Computed values

compound & symmetry & functional & volume per atom [Å^3/atom] \\
\hline
GaYSb2 & C222_1 & PET-OMat-S (machine-learned potential) & 25.9 \\